DFT-LDA gives rock-salt Al0.67Sc0.33N co-doped with 2.08 at.% Zn and 2.08 at.% Ti (cation basis) (zero external stress, random alloy modelled by one Al30Sc16TiZnN48 SQS) (remark: the same calculation in r2SCAN+rVV10 missed its lab check) an energy relative to the wurtzite phase of 5.1 meV per formula unit.

HSE06 on r2SCAN+rVV10 geometries predicts that B3-type Al0.75Sc0.25N with cation-site occupancies of 8.33% Mg and 8.33% Zr (zero external stress, random alloy modelled by one Al28Sc12Zr4Mg4N48 SQS) (remark: not checked against measurements) has an energy relative to the wurtzite phase of 125.1 meV per formula unit.

r²SCAN gives cation-deficient rocksalt ZnO with 12.5% Sc and 6.25% compensating vacancies on the cation sublattice (zero external stress, random alloy modelled by one Zn39Sc6O48 SQS) (remark: the same calculation in r2SCAN+rVV10 missed its lab check) an energy relative to the wurtzite phase of 58.5 meV per formula unit.

HSE06 on r2SCAN+rVV10 geometries predicts that rock-salt GaN co-doped with 4.17 at.% Li and 4.17 at.% Nb (cation basis) (zero external stress, random alloy modelled by one Ga44Li2Nb2N48 SQS) (remark: the same calculation in r2SCAN+rVV10 missed its lab check) has an energy relative to the wurtzite phase of 801.8 meV per formula unit.

HSE06 on r2SCAN+rVV10 geometries gives anion-site Se-doped (2.08%) layered hexagonal ZnO, constrained flat (unstrained Zn48O47Se supercell) (remark: not checked against measurements) an energy relative to the wurtzite phase of 141.4 meV per formula unit.

GGA-PBEsol gives B3-type ZnO with cation-site occupancies of 8.33% Li and 8.33% Sc (zero external stress, random alloy modelled by one Zn40Li4Sc4O48 SQS) (remark: not checked against measurements) an energy relative to the wurtzite phase of 8.5 meV per formula unit.

GGA-PBEsol gives layered hexagonal phase of GaN containing strontium at 8.33% and germanium at 8.33% of the cation sites, constrained to stay flat (zero external stress, random alloy modelled by one Ga40Sr4Ge4N48 SQS) (remark: not checked against measurements) an energy relative to the wurtzite phase of 422.2 meV per formula unit.

r2SCAN+rVV10 gives rock-salt AlN co-doped with 8.33 at.% Zn and 8.33 at.% Sn (cation basis) (zero external stress, random alloy modelled by one Al40Zn4Sn4N48 SQS) (remark: this method missed its lab check) an energy relative to the wurtzite phase of 381.9 meV per formula unit.

DFT-LDA predicts that B3-type AlN with cation-site occupancies of 4.17% Be and 4.17% Ti (zero external stress, random alloy modelled by one Al44Be2Ti2N48 SQS) (remark: not checked against measurements) has an energy relative to the wurtzite phase of 54.4 meV per formula unit.

DFT-LDA gives rock-salt AlN co-doped with 12.5 at.% In and 12.5 at.% Gd (cation basis) (zero external stress, random alloy modelled by one Al36In6Gd6N48 SQS) (remark: the same calculation in r2SCAN+rVV10 missed its lab check) an energy relative to the wurtzite phase of 352.9 meV per formula unit.

DFT-LDA gives rock salt ZnO with Na on 16.7% of the cation sites and In on 16.7% of the cation sites (stress-free, one quasi-random Zn32Na8In8O48 cell) (remark: the same calculation in r2SCAN+rVV10 missed its lab check) an energy relative to the wurtzite phase of -4.9 meV per formula unit.

HSE06 on r2SCAN+rVV10 geometries gives B3-type GaN with cation-site occupancies of 16.7% Zn and 16.7% Ge (zero external stress, random alloy modelled by one Ga32Zn8Ge8N48 SQS) (remark: not checked against measurements) an energy relative to the wurtzite phase of -6.7 meV per formula unit.